Simulation summary

Formula; Symmetry; Theory; Shear modulus [GPa]; Young's modulus [GPa]
Ag2TiO3 (silver titanate); P-1; r2SCAN+U; 17; 47
Os4HfMgSc4; P4/m; DFT (PBEsol); 68; 176
Ca5P8; C2/m; DFT (r2SCAN); 42; 100
MgCuAs; P4/nmm; DFT (r2SCAN); 39; 102
GaCd2SbS2; Cmc21; r2SCAN+rVV10; 21; 57
RhCoSe3; R-3; r2SCAN+rVV10; 65; 166
Ga2InFe; P21/c; r2SCAN+rVV10; 67; 167
VAlTe2O8; P21/c; r2SCAN+D4; 38; 92
Sn2AsS; R-3m; DFT (PBEsol); 19; 53
Co5B16; Pmma; DFT (r2SCAN); 187; 457
Sr2N (strontium subnitride); R-3m; DFT (r2SCAN); 11; 29
double perovskite barium manganese tungstate; Fm-3m; r2SCAN+U; 68; 175
Zr3Mg2N5; C2/m; r2SCAN+rVV10; 155; 375
Sn2Zn4SeS3Cl8; Pm; r2SCAN+rVV10; 13; 33
PtHfSb; F-43m; r2SCAN+rVV10; 6; 18
Cu4MgAs2; P42/mnm; DFT (PBEsol); 32; 88